Simulation summary

## intermetallic Mg5Pd (space group P-62m, no. 189)
r2SCAN results
modulus of rigidity (G): 22 GPa
modulus of elasticity in tension: 59 GPa

## tricalcium aluminate (space group I4/mmm, no. 139)
diffusion Monte Carlo on cohesion (with LDA's fixed nodes) results
E_coh (DMC): 5.93 eV/atom

## Sr3Al2O6 (space group Pa-3)
r2SCAN+rVV10 results
volume: 14.9 A^3/atom

## Mn2ZnN (space group Cmcm), (011) surface
r2SCAN results
surface energy: 1.16 J/m2